Calculated properties

## Co(CO)4 on the Co/Si-terminated (100) surface of CoSi at an initial H coverage of 12.8 atoms nm⁻², periodic surface cell of 1.17 square nanometres
optB88-vdW//rev-vdW-DF2 results
remark: the same calculation in rev-vdW-DF2 missed its lab check on clean surfaces; the layer rearranges into a higher form than its reference, and a lower one may exist; it may split as it lands
ΔE_ads (negative for stable adsorption): -1.23 eV

## gaseous Mo(CO)4(N2), name: tetracarbonyl(dinitrogen)molybdenum
binary-encounter-Bethe (BEB) theory on G0W0 levels//ωB97X-D3(BJ) results
remark: not checked against measurements
maximum total electron-impact ionization cross section: 21.3 Å²
electron energy at which the ionization cross section peaks: 86 eV

## SnF4(001), reaction Sn(CH3COO)3* + F* + CH3COOH(g) → Sn(CH3COO)4* + HF(g) at a top Sn atom (originally bonded to 6 F), 1.65 nm² cell
ωB97M-V//r2SCAN+rVV10 results
remark: not checked against measurements
reaction energy for uptake of the ligand: -0.18 eV

## Ru2Al3 in I4/mmm, No. 139, random substitution of aluminum by ruthenium, defect concentration 20% on the Al sublattice, 12.0 per 100 sites overall, FM starting configuration
LDA on PBEsol geometries results
remark: a cell changed shape, which a film might not allow
average magnitude of the atomic magnetic moments: 0.02 μ_B
maximum magnitude of the on-site magnetic moment: 1.12 μ_B

## 4H-SiC, Y_{Si} center, neutral defect with 1 unpaired electron, at the Si k site of the 4H polytype, orientationally averaged
HSE06 (partly with r2SCAN force constants) + T-matrix and Boltzmann transport results
remark: the same calculation in r2SCAN missed its lab check; leaves out scattering by the defect's spin or reorientation; rough, as its electronic state depends on the k-points
defect concentration at which κ_latt(300 K) is 10% below its defect-free value: 1.2e+18 cm⁻³
defect concentration at which κ_latt(300 K) is 50% below its defect-free value: 2.9e+19 cm⁻³

## Ni(tmeda) adsorbed on Si-terminated NiSi2(111) precovered with 15.6 Ni per nm², 1.15 nm² cell, tmeda: tetramethylethylenediamine
RPBE//rev-vdW-DF2 results
remark: the same calculation in rev-vdW-DF2 missed its lab check on clean surfaces
formation energy w.r.t. Ni(s) + CH4(g) + NH3(g) + H2(g): 7.25 eV
ΔΔE_ads vs. clean surface (positive = weaker binding): 0.55 eV

## Ga2O3 (amorphous), O atom (bonded to 3 Ga; 3.98 Å from the defect) at an O vacancy holding two H (charge 0; as two H on metals; the missing O was bonded to 3 Ga; nearest metals Ga at 1.8 Å, Ga at 1.9 Å, Ga at 2.0 Å, Ga at 2.8 Å and Ga at 3.2 Å)
LAK on r2SCAN geometries results
remark: such values missed their lab check; a learned potential made the glass
¹⁷O quadrupolar coupling constant C_Q: 4.05 MHz

## Al adatom on Rh(111) precovered with 11.4 Al atoms per nm², periodic surface cell of 1.57 square nanometres
rev-vdW-DF2 results
remark: this method missed its lab check on clean surfaces; the surface itself rearranges; the layer has a lower arrangement that the search missed; the search may have missed a lower arrangement of the layer
formation energy relative to Al(s): -0.88 eV